We ran HSE06+D3(BJ) on HfZr3S3Se5 (space group Cm, no. 8) (under an applied pressure of 8 GPa) and found that its calculated band gap is 0.37 eV.
When Al3InP4S12Se4 (space group P1) (on the lattice of Al3GaP4S12Se4) is calculated with hybrid DFT (HSE06), the calculated smallest direct gap is 3.196 eV and the median energy of the optical transitions is 7.126 eV.
We ran DFT (r2SCAN) on Cs2PdNiH6 (cesium palladium nickel hydride) (space group P-3m1, no. 164) and found that its bulk modulus is 26 GPa.
When YMn2B2 (space group I4/mmm) is calculated with hybrid DFT (HSE06), the net magnetic moment is 0.92 μB per atom.